| crystal | symmetry | method | ΔHf [eV/atom] |
|---|---|---|---|
| W3P2N | No. 155 | LDA | -0.28 |
| Ti2Pb | No. 194 | HSE06 | -0.09 |
| MgAl2Te4 | No. 111 | PET-OMat-S (machine-learned potential) | -0.57 |
| CaIrRuSn2 | I-4m2 | PET-OMAD-S (machine-learned potential) | -0.28 |